Calculated properties

GGA-PBEsol predicts that ordered PdSe₁.₂₅S₀.₇₅ in R3 (remark: doubtful: the cell and its end members may not have kept one structure) has an E_mix (ref. PdSe₂ and PdS₂, both Pa-3) of 20.72 meV per atom.